| Compound | Space group | Method | Calculated energy gap [eV] |
|---|---|---|---|
| CH4O2N2 | P212121 | HSE06 | 7.24 |